* low-density a-InGaZnO4 model with ρ = 4.75 g·cm⁻³, In atom (neighbours O at 2.10, 2.14, 2.15, 2.20, 2.24 and 2.42 Å; nearest metal In at 3.15 Å; 2.69 Å from the defect) at interstitial H (charge +1; as a hydroxyl; nearest metals In at 2.6 Å, In at 2.7 Å, Zn at 3.0 Å, Zn at 3.6 Å and Zn at 3.8 Å): LAK on r²SCAN geometries (remark: such values missed their lab check, which had only other elements; a learned potential made the glass) ¹¹⁵In C_Q 237 MHz, EFG tensor asymmetry 0.34